Simulation summary

r2SCAN predicts that NbV6Mo3 in P2_1/m has a per-atom electron population of the occupied Nb(4d) states of 4.5, a DOS-weighted average of E − EF over occupied Nb 4d states of -1.86 eV, a per-atom electron population of the occupied V(3d) states of 3.9, a DOS-weighted average of E − EF over occupied V 3d states of -1.50 eV, a per-atom electron population of the occupied Mo(4d) states of 5.4 and a DOS-weighted average of E − EF over occupied Mo 4d states of -2.16 eV.